{"formula": "BaLaCuTeSe₂", "sg": "Cmcm", "xc": "r2SCAN+rVV10 shifted to the HSE06 gap", "theoretical absorption onset energy minus bandgap [eV]": 0.58, "E_onset (direct absorption, α = 10/μm) [eV]": 3.33, "linear absorption coefficient (direct transitions, 589 nm) [per μm]": 0.14, "photovoltaic efficiency limit of a 0.5 μm film from direct optical transitions [%]": 12.5}
{"formula": "MgWF6", "sg": "R-3", "xc": "r2SCAN+U shifted to the HSE06 gap", "theoretical absorption onset energy minus bandgap [eV]": 0.09, "E_onset (direct absorption, α = 10/μm) [eV]": 6.18, "linear absorption coefficient (direct transitions, 589 nm) [per μm]": 0.00, "photovoltaic efficiency limit of a 0.5 μm film from direct optical transitions [%]": 1.7}
{"formula": "Ba₅Bi₃O", "sg": "I4/mcm", "xc": "r2SCAN+rVV10 shifted to the HSE06 gap", "theoretical absorption onset energy minus bandgap [eV]": 0.21, "E_onset (direct absorption, α = 10/μm) [eV]": 0.73, "linear absorption coefficient (direct transitions, 589 nm) [per μm]": 23, "photovoltaic efficiency limit of a 0.5 μm film from direct optical transitions [%]": 9.8}
{"formula": "Ag₂PbF₆", "sg": "P1̄", "xc": "r2SCAN+rVV10 shifted to the HSE06 gap", "theoretical absorption onset energy minus bandgap [eV]": 0.11, "E_onset (direct absorption, α = 10/μm) [eV]": 2.47, "linear absorption coefficient (direct transitions, 589 nm) [per μm]": 0.00, "photovoltaic efficiency limit of a 0.5 μm film from direct optical transitions [%]": 12.8}
{"formula": "RbNaCe2S4", "sg": "Imma", "xc": "r2SCAN+rVV10 shifted to the HSE06 gap", "theoretical absorption onset energy minus bandgap [eV]": 0.15, "E_onset (direct absorption, α = 10/μm) [eV]": 5.12, "linear absorption coefficient (direct transitions, 589 nm) [per μm]": 0.00, "photovoltaic efficiency limit of a 0.5 μm film from direct optical transitions [%]": 9.0}
{"formula": "Ba3Bi2", "sg": "P-3m1", "xc": "r2SCAN shifted to the HSE06 gap + SOC", "theoretical absorption onset energy minus bandgap [eV]": 0.24, "E_onset (direct absorption, α = 10/μm) [eV]": 1.27, "linear absorption coefficient (direct transitions, 589 nm) [per μm]": 28, "photovoltaic efficiency limit of a 0.5 μm film from direct optical transitions [%]": 9.6}
{"formula": "RbNpS₂", "sg": "R3̄m", "xc": "r2SCAN+rVV10 shifted to the HSE06 gap", "theoretical absorption onset energy minus bandgap [eV]": 0.36, "E_onset (direct absorption, α = 10/μm) [eV]": 1.70, "photovoltaic efficiency limit of a 0.5 μm film from direct optical transitions [%]": 22.3}
{"formula": "Sr₇NbSi₂N₉", "sg": "P2₁/m", "xc": "r2SCAN shifted to the HSE06 gap", "theoretical absorption onset energy minus bandgap [eV]": 0.03, "E_onset (direct absorption, α = 10/μm) [eV]": 3.54, "linear absorption coefficient (direct transitions, 589 nm) [per μm]": 0.00, "photovoltaic efficiency limit of a 0.5 μm film from direct optical transitions [%]": 7.9}
{"formula": "KNi(N2HS2)(CN)2", "sg": "P21/c", "xc": "r2SCAN+rVV10 shifted to the HSE06 gap", "theoretical absorption onset energy minus bandgap [eV]": 0.01, "E_onset (direct absorption, α = 10/μm) [eV]": 2.51, "linear absorption coefficient (direct transitions, 589 nm) [per μm]": 0.00, "photovoltaic efficiency limit of a 0.5 μm film from direct optical transitions [%]": 13.0}
{"formula": "Ag₉Si₂O₈(NO₃)", "sg": "P1", "xc": "r2SCAN shifted to the HSE06 gap", "theoretical absorption onset energy minus bandgap [eV]": 0.61, "E_onset (direct absorption, α = 10/μm) [eV]": 3.30, "linear absorption coefficient (direct transitions, 589 nm) [per μm]": 0.91, "photovoltaic efficiency limit of a 0.5 μm film from direct optical transitions [%]": 17.2}
{"formula": "NaCa₂MnBr₈", "sg": "P2/m", "xc": "r2SCAN+U+rVV10 shifted to the HSE06 gap", "theoretical absorption onset energy minus bandgap [eV]": 0.09, "E_onset (direct absorption, α = 10/μm) [eV]": 1.52, "linear absorption coefficient (direct transitions, 589 nm) [per μm]": 6.0, "photovoltaic efficiency limit of a 0.5 μm film from direct optical transitions [%]": 28.4}
{"formula": "C₃₂H₂₈CuN₄O₈", "sg": "P1̄", "xc": "r2SCAN+rVV10 shifted to the HSE06 gap", "theoretical absorption onset energy minus bandgap [eV]": 0.38, "E_onset (direct absorption, α = 10/μm) [eV]": 2.51, "linear absorption coefficient (direct transitions, 589 nm) [per μm]": 0.00, "photovoltaic efficiency limit of a 0.5 μm film from direct optical transitions [%]": 11.2}
{"formula": "RbLiHgS₂", "sg": "I4̄m2", "xc": "r2SCAN+rVV10 shifted to the HSE06 gap", "theoretical absorption onset energy minus bandgap [eV]": 0.09, "E_onset (direct absorption, α = 10/μm) [eV]": 3.02, "linear absorption coefficient (direct transitions, 589 nm) [per μm]": 0.50, "photovoltaic efficiency limit of a 0.5 μm film from direct optical transitions [%]": 18.8}
{"formula": "SrAg2ScF8", "sg": "P-1", "xc": "r2SCAN shifted to the HSE06 gap", "theoretical absorption onset energy minus bandgap [eV]": 0.06, "E_onset (direct absorption, α = 10/μm) [eV]": 0.70, "linear absorption coefficient (direct transitions, 589 nm) [per μm]": 0.47, "photovoltaic efficiency limit of a 0.5 μm film from direct optical transitions [%]": 15.4}
{"formula": "CuMgMn₄O₈", "sg": "P1", "xc": "r2SCAN+U shifted to the HSE06 gap", "theoretical absorption onset energy minus bandgap [eV]": 0.43, "E_onset (direct absorption, α = 10/μm) [eV]": 2.88, "linear absorption coefficient (direct transitions, 589 nm) [per μm]": 0.86, "photovoltaic efficiency limit of a 0.5 μm film from direct optical transitions [%]": 15.0}
{"formula": "MgZn₂N₂", "sg": "P3̄m1", "xc": "r2SCAN shifted to the HSE06 gap", "theoretical absorption onset energy minus bandgap [eV]": 0.02, "E_onset (direct absorption, α = 10/μm) [eV]": 2.68, "linear absorption coefficient (direct transitions, 589 nm) [per μm]": 6.9, "photovoltaic efficiency limit of a 0.5 μm film from direct optical transitions [%]": 31.1}
{"formula": "Ba₂SnSb₂", "sg": "Cmc2₁", "xc": "r2SCAN+rVV10 shifted to the HSE06 gap", "theoretical absorption onset energy minus bandgap [eV]": 0.46, "E_onset (direct absorption, α = 10/μm) [eV]": 1.62, "linear absorption coefficient (direct transitions, 589 nm) [per μm]": 30, "photovoltaic efficiency limit of a 0.5 μm film from direct optical transitions [%]": 7.2}
{"formula": "TlYSe₂", "sg": "R3̄m", "xc": "r2SCAN+rVV10 shifted to the HSE06 gap", "theoretical absorption onset energy minus bandgap [eV]": 1.11, "E_onset (direct absorption, α = 10/μm) [eV]": 3.38, "linear absorption coefficient (direct transitions, 589 nm) [per μm]": 0.00, "photovoltaic efficiency limit of a 0.5 μm film from direct optical transitions [%]": 3.9}
{"formula": "BaTmAuTe₃", "sg": "Cmcm", "xc": "r2SCAN+rVV10 shifted to the HSE06 gap", "remark": "4f levels left out", "theoretical absorption onset energy minus bandgap [eV]": 0.70, "E_onset (direct absorption, α = 10/μm) [eV]": 2.86, "linear absorption coefficient (direct transitions, 589 nm) [per μm]": 3.7, "photovoltaic efficiency limit of a 0.5 μm film from direct optical transitions [%]": 18.3}
{"formula": "MnMo₂Se₄S₂", "sg": "Cc", "xc": "r2SCAN+rVV10 shifted to the HSE06 gap", "theoretical absorption onset energy minus bandgap [eV]": 0.60, "E_onset (direct absorption, α = 10/μm) [eV]": 1.91, "linear absorption coefficient (direct transitions, 589 nm) [per μm]": 18, "photovoltaic efficiency limit of a 0.5 μm film from direct optical transitions [%]": 11.5}
{"formula": "Gd₂RuO₆", "sg": "C2/c", "xc": "r2SCAN shifted to the HSE06 gap", "theoretical absorption onset energy minus bandgap [eV]": 0.14, "E_onset (direct absorption, α = 10/μm) [eV]": 2.66, "linear absorption coefficient (direct transitions, 589 nm) [per μm]": 0.00, "photovoltaic efficiency limit of a 0.5 μm film from direct optical transitions [%]": 15.3}
{"formula": "orthorhombic terbium manganite", "xc": "r2SCAN+U shifted to the HSE06 gap", "remark": "4f levels left out", "theoretical absorption onset energy minus bandgap [eV]": 0.78, "E_onset (direct absorption, α = 10/μm) [eV]": 2.94, "linear absorption coefficient (direct transitions, 589 nm) [per μm]": 0.018, "photovoltaic efficiency limit of a 0.5 μm film from direct optical transitions [%]": 6.7}
{"formula": "AgH₃F₆", "sg": "P1̄", "xc": "r2SCAN+rVV10 shifted to the HSE06 gap", "theoretical absorption onset energy minus bandgap [eV]": 0.02, "E_onset (direct absorption, α = 10/μm) [eV]": 2.77, "linear absorption coefficient (direct transitions, 589 nm) [per μm]": 0.00, "photovoltaic efficiency limit of a 0.5 μm film from direct optical transitions [%]": 15.7}
{"formula": "C₃₀H₁₈F₄", "sg": "P1̄", "xc": "r2SCAN+rVV10 shifted to the HSE06 gap", "theoretical absorption onset energy minus bandgap [eV]": 0.18, "E_onset (direct absorption, α = 10/μm) [eV]": 2.23, "linear absorption coefficient (direct transitions, 589 nm) [per μm]": 0.00, "photovoltaic efficiency limit of a 0.5 μm film from direct optical transitions [%]": 9.9}